Simulation summary

amorphous Al2O3 with 7.2 F per nm², reaction Al* + 3 F* + 2 Ga(NMe2)3(g) → Al vacancy + AlF(NMe2)2(g) + 2 GaF(NMe2)2(g) at a top Al atom (originally bonded to 2 O and 2 F), 1.11 nm² cell by r²SCAN+rVV10 (remark: this method missed its lab check on which materials etch; one patch of a glass that a learned potential made; the surface is metastable, as it has a lower form) → overall reaction energy per atom removed 3.86 eV
AlF3 in the amorphous phase, reaction Al* + 3 F* + C2H6(g) → Al vacancy + AlF2(C2H5)(g) + HF(g) at a top Al atom (originally bonded to 5 F), 1.39 nm^2 surface supercell by RPBE//r²SCAN+rVV10 (remark: r2SCAN+rVV10 missed its lab check on which materials etch; one site of one small amorphous model) → overall reaction energy per atom removed 4.17 eV
(100) surface of β-ZrF4, reaction Zr* + 4 F* + Hacac(g) → Zr vacancy + ZrF3(acac)(g) + HF(g) at a top Zr atom (originally bonded to 6 F), 1.54 nm^2 surface supercell by HSE06-D3(BJ)//r²SCAN+rVV10 (remark: r2SCAN+rVV10 missed its lab check on which materials etch) → overall reaction energy per atom removed 2.87 eV
HfF4 in the amorphous phase, reaction Hf* + 4 F* + Ga(NMe2)3(g) → Hf vacancy + HfF3(NMe2)(g) + GaF(NMe2)2(g) at a top Hf atom (originally bonded to 6 F), 1.39 nm^2 surface supercell by HSE06-D3(BJ)//r²SCAN+rVV10 (remark: r2SCAN+rVV10 missed its lab check on which materials etch; one site of one small amorphous model) → overall reaction energy per atom removed 3.08 eV